Calculated properties

- In5GaN4As2 (P1), P substituting for As (next to 1 Ga and 3 In), 1 in 4: DFT (r2SCAN) ΔE_sub -0.3 eV
- Cu2ZnSnS4 (I-4), Sc substituting for Sn, 1 in 4: TM (remark: doubtful: it includes the strain energy of another functional's geometry) ΔE_sub -2.6 eV
- Ag2 Au1 Ca4 (R-3m, no. 166), Ag-site Cd, site fraction 1/8: hybrid DFT (HSE06) ΔE_sub 0.1 eV
- ordered Ga0.25Al0.75As0.5Sb0.5 (P3m1, no. 156), Ga-site Cd, site fraction 1/4: DFT (r2SCAN) ΔE_sub 0.6 eV
- GeSe2 (I-42d), Si substituting for Ge, 1 in 16: DFT (r2SCAN) ΔE_sub -0.6 eV
- TaCo7 (Fm-3m), Hf substituting for Ta, 1 in 4: DFT (r2SCAN) (remark: doubtful) ΔE_sub -0.2 eV
- cubic double perovskite Sr2AlNbO6, Nb-site Sc, site fraction 1/4: DFT-PBEsol (remark: doubtful) ΔE_sub 3.1 eV
- Cu1 Pd1 Pt1 Sn1 (I-4m2, no. 119), Pt-site Ag, site fraction 1/8: DFT-PBEsol ΔE_sub 1.1 eV
- As2 Nb1 (C2/m, no. 12), Nb-site Zr, site fraction 1/16: rev-vdW-DF2 (remark: doubtful: it includes the strain energy of another functional's geometry) ΔE_sub -0.5 eV
- Te4 Ti5 (I4/m, no. 87), Te-site Cl, site fraction 1/12: BEEF-vdW (remark: doubtful: it includes the strain energy of another functional's geometry) ΔE_sub 0.2 eV
- Ca2 In1 Zn2 (P4/mbm, no. 127), In-site Sn, site fraction 1/6: DFT (r2SCAN) (remark: doubtful) ΔE_sub -0.2 eV
- tetragonal spinel GeCu2O4, O-site Cl, site fraction 1/16: hybrid DFT (HSE06) (remark: doubtful: it includes the strain energy of another functional's geometry) ΔE_sub 3.2 eV
- ZrTiSn2S8 (P2/m), Br substituting for S (next to 2 Sn and 1 Ti), 1 in 16: PET-OMAD-S (machine-learned potential) (remark: doubtful: it includes the strain energy of another functional's geometry) ΔE_sub -0.8 eV
- ordered In0.75Al0.25P0.25As0.75 (Pm, no. 6), Al-site Sn, site fraction 1/4: SOGGA (remark: doubtful: it includes the strain energy of another functional's geometry) ΔE_sub 1.1 eV
- ordered GeS0.375Se0.5Te0.125 (Cm, no. 8), Se-site Br (site 2 of 4), site fraction 1/12: rev-vdW-DF2 ΔE_sub 0.2 eV
- CdHg2ZnS4 (R3m), Ga substituting for Zn, 1 in 4: r2SCAN+D3(BJ) (remark: doubtful: it includes the strain energy of another functional's geometry) ΔE_sub 1.0 eV
- Cu4 Hf1 Mg1 (F-43m, no. 216), Cu-site Co, site fraction 1/16: MS-B86bl (remark: doubtful: it includes the strain energy of another functional's geometry) ΔE_sub 0.2 eV
- As1 Cu3 S4 (P-43m, no. 215), As-site Na, site fraction 1/4: SevenNet-l3i5 (machine-learned potential) ΔE_sub -0.3 eV
- Mg5 Pd6 Sn1 (P2/m, no. 10), Pd-site Li (next to 7 Mg, 6 Pd and 1 Sn), site fraction 1/12: optB86b-vdW (remark: doubtful: it includes the strain energy of another functional's geometry) ΔE_sub 0.9 eV
- Ag2 Rb2 S2 Se2 Zr1 (C2, no. 5), Zr-site Ta, site fraction 1/4: r2SCAN-L (remark: doubtful: it includes the strain energy of another functional's geometry) ΔE_sub 2.7 eV
- Ti2PS2 (R-3m), Hf substituting for Ti, 1 in 14: r2SCAN+D3(BJ) ΔE_sub -0.5 eV
- Br2 I1 Zr1 (Ama2, no. 40), I-site Cl, site fraction 1/8: DFT (r2SCAN) (remark: doubtful: it includes the strain energy of another functional's geometry) ΔE_sub -1.2 eV
- Al4 Co2 Cu1 Ru1 (P4/mmm, no. 123), Co-site Ga (site 1 of 2), site fraction 1/8: DFT (r2SCAN) ΔE_sub 1.6 eV
- rock-salt RbBr, Br-site S, site fraction 1/16: DFT-PBEsol ΔE_sub 3.3 eV
- Al2 Sc9 Zr1 (P4/mmm, no. 123), Al-site Cd, site fraction 1/4: DFT (r2SCAN) ΔE_sub 0.4 eV
- wurtzite GaAs (P63mc), Te substituting for Ga, 1 in 18: MACE-MPA-0 (machine-learned potential) ΔE_sub 2.4 eV
- wurtzite AlN (P63mc), Sb substituting for Al, 1 in 36: DFT (LDA) (remark: doubtful: it includes the strain energy of another functional's geometry) ΔE_sub 6.8 eV
- ordered Sr0.7Ca0.3 (P-1, no. 2), Sr-site Y (site 2 of 4), site fraction 1/21: DFT-PBEsol ΔE_sub 0.8 eV
- ordered Ga0.625Al0.375As0.125Sb0.875 (Pmm2, no. 25), Al-site Cd (site 2 of 3), site fraction 1/6: DFT-PBEsol (remark: doubtful) ΔE_sub 0.7 eV
- Ca1 Ni2 Zn3 (P6/mmm, no. 191), Ni-site Cu, site fraction 1/12: hybrid DFT (HSE06) ΔE_sub 0.3 eV
- In3SbS6 (P21/m), Si substituting for Sb, 1 in 4: r2SCAN+rVV10 ΔE_sub 0.6 eV
- Nb3 Si2 (P4/mbm, no. 127), Nb-site Ca (6-fold site), site fraction 1/18: DFT (LDA) (remark: doubtful: it includes the strain energy of another functional's geometry) ΔE_sub 1.3 eV